DFT results

DD-PBE0 on HSE06 geometries predicts that the yttrium-zinc pair (Y_Al–Zn_Al) in w-AlN (charge +1, spin 1, about C1 symmetry, nucleus: N with 3 Al at 1.91 Å and 1 Zn at 2.19 Å, 3.31 Å from the atom with the most spin) has an isotropic hyperfine parameter A_iso of ¹⁴N of 7.40 MHz, a nitrogen-14 anisotropic hyperfine parameter (A∥ − a)/2 of 14.1 MHz, a ¹⁴N nuclear quadrupole coupling constant of 5.36 MHz and a site spin magnetisation (Voronoi-cell integration) of 0.585 electrons.

HSE06 gives the arsenic-hydrogen pair (As_N–H_i) in wurtzite GaN (charge 0, spin 1/2, about Cs symmetry, nucleus: N with 4 Ga at 1.90 to 1.96 Å, 1.96 Å from the atom with the most spin, mean of 2 alike) (remark: this charge is never the stable one) an isotropic hyperfine parameter A_iso of ¹⁴N of 28.4 MHz, a nitrogen-14 anisotropic hyperfine parameter (A∥ − a)/2 of 3.02 MHz, a site spin magnetisation (Voronoi-cell integration) of 0.067 electrons, a s-orbital spin population in the atom's PAW sphere of 0.009 electrons and an integrated p spin density inside the atomic PAW sphere of 0.038 electrons.